At the LDA level, MoNb2O8 in Cm (remark: doubtful: it includes the strain energy of another functional's geometry) shows a formation energy of -2.64 eV per atom.
According to DD-r2SCANH, LuYCsF7 in Amm2 has a calculated smallest direct gap of 12.11 eV.